PET-OMAD-S (machine-learned potential) gives Sn7STe6 [R-3m] a formation energy of -0.31 eV/atom.
r²SCAN gives InGaNAs [Pm] a formation energy of -0.06 eV/atom.
PET-MAD-S 1.6+D3(BJ) (machine-learned potential) gives In3Ga2Sb5 [Cm] a formation energy of -0.20 eV/atom.
PET-OMat-S (machine-learned potential) gives In2SSe2 [I41md] a formation energy of -0.52 eV/atom.
MACE-MPA-0 (machine-learned potential) predicts that antiperovskite Cr₃PtN (remark: not the ground state) has a formation energy of -0.38 eV/atom.
r²SCAN+rVV10 predicts that trigonal TcNiPdSe₆ [P312, no. 149] has a formation energy of -0.29 eV/atom.
TM gives tetragonal MgLaZn₂In [I4̄m2, no. 119] (remark: doubtful: the cell isn't fully relaxed) a formation energy of -0.36 eV/atom.
r²SCAN gives orthorhombic BaV₂O₆ [C222, no. 21] a formation energy of -2.84 eV/atom. As measured, it has a formation enthalpy of -2282 kJ/mol (298 K).
PET-OMAD-S (machine-learned potential) predicts that monoclinic Pb₄Sn₂SeSTe₄ [C2, no. 5] has a formation energy of -0.38 eV/atom.
HSE gives tetragonal Ti₂Ru₃PtAl₂ [P4/mmm, no. 123] a formation energy of -1.10 eV/atom.
PET-OMAD-S (machine-learned potential) gives monoclinic WMo [P2₁/m, no. 11] a formation energy of 0.00 eV/atom.
mBEEF predicts that orthorhombic Ti₃MoN₂ [Imm2, no. 44] (remark: doubtful: it includes the strain energy of another functional's geometry) has a formation energy of -1.09 eV/atom.
r²SCAN gives tetragonal Zn₄SnTe₅ [I4/mmm, no. 139] a formation energy of -0.21 eV/atom.
MS-PBEl gives tetragonal Y₂Sb [P4/nmm, no. 129] a formation energy of -0.88 eV/atom.
r²SCAN predicts that tetragonal Pt₄Pd₆LiNi [I4/mmm, no. 139] has a formation energy of -0.10 eV/atom.
PET-OMAD-S+D3(BJ) (machine-learned potential) gives In3Al2As2P3 [Imm2] a formation energy of -0.25 eV/atom.
GGA-PBEsol gives tetragonal InAl₄N₃As₂ [I4̄m2, no. 119] a formation energy of -0.64 eV/atom.
HSE gives orthorhombic ScZrIr₂ [Cmmm, no. 65] (remark: doubtful: it includes the strain energy of another functional's geometry) a formation energy of -1.09 eV/atom.
MACE-MPA-0 (machine-learned potential) predicts that orthorhombic RuRh₂ [Immm, no. 71] has a formation energy of 0.03 eV/atom.
HSE predicts that tetragonal Sn₂PbSi [I4̄2d, no. 122] has a formation energy of 0.18 eV/atom.
DFT-LDA predicts that orthorhombic Ca₂SiGeO₆ [Pmc2₁, no. 26] (remark: doubtful: it includes the strain energy of another functional's geometry) has a formation energy of -2.97 eV/atom.
GGA-PBEsol predicts that tetragonal CaMn₂Si₂N [I4/mmm, no. 139] (remark: not the ground state) has a formation energy of -0.58 eV/atom.
DFT-LDA gives tetragonal Cu₂GaAlS₄ [I4̄2m, no. 121] (remark: doubtful: it includes the strain energy of another functional's geometry) a formation energy of -0.80 eV/atom.
PET-MAD-S 1.6 (machine-learned potential) predicts that Ba4SSe3 [R-3m] has a formation energy of -2.43 eV/atom.
r²SCAN predicts that tetragonal AcZn₂PAs₄ [I4̄2m, no. 121] (remark: doubtful) has a formation energy of -0.52 eV/atom.
r²SCAN gives cubic Cu₇Ga [Fm3̄m, no. 225] a formation energy of -0.05 eV/atom.
vdW-DF2 gives rhombohedral MgZr₂C [R3m, no. 160] (remark: doubtful: it includes the strain energy of another functional's geometry) a formation energy of -0.48 eV/atom.
PET-OMat-S (machine-learned potential) predicts that tetragonal Ga₄P₃Sb [I4̄2m, no. 121] has a formation energy of -0.31 eV/atom.
LAK predicts that rhombohedral InPbTe [R3̄m, no. 166] (remark: doubtful: it includes the strain energy of another functional's geometry) has a formation energy of -0.23 eV/atom.
PET-OMAD-S (machine-learned potential) predicts that cubic Y₃ScS₄ [Pm3̄m, no. 221] has a formation energy of -2.10 eV/atom.
r²SCAN predicts that rhombohedral NaAg₂TlCl₆ [R3, no. 146] has a formation energy of -1.03 eV/atom.
HSE gives tetragonal MgCd₂Hg₂Se₅ [I4̄m2, no. 119] a formation energy of -0.71 eV/atom.